PET-OMAD-S (machine-learned potential) gives InGaSbAs [P4/nmm] (remark: doubtful: the cell and its end members may not have kept one structure) a mixing enthalpy with respect to P4/nmm InGaSb₂ and P4/nmm InGaAs₂ of -1.965 meV/atom.